First-principles data

We ran DFT-r2SCAN on CsMg2RhTa3O11(OH) (P-1, no. 2) and found that its mean surface energy of the equilibrium shape is 0.78 J/m², its share of the equilibrium shape on its main form of face is 36 %, its flatness of the equilibrium shape is 1.13, its elongation of the equilibrium shape is 1.8, its sphericity of the equilibrium shape is 0.84 and its formation energy of a 5 nm particle is -2.509 eV per atom.
We ran a search for surface states (r²SCAN) on CaSi4O9 (P21, no. 4) and found that its calculated part of the gap that surface states fill is 0.16 eV, its calculated reach of filled surface states into the gap is 0.14 eV and its calculated reach of empty surface states into the gap is 0.02 eV.
We ran r²SCAN+rVV10 on Pd5Pt3As16 (R-3, no. 148) and found that its density is 8.91 g/cm³, its energy above competing phases is 0 meV/atom, its cohesive energy is 4.18 eV/atom and its states at Fermi level is 0.04 per eV per atom.
We ran DFT-r2SCAN on CaAu2AsTe (P3m1, no. 156) and found that its density is 8.29 g/cm³, its energy above competing phases is 229 meV/atom, its cohesive energy is 3.37 eV/atom and its states at Fermi level is 0.45 per eV per atom.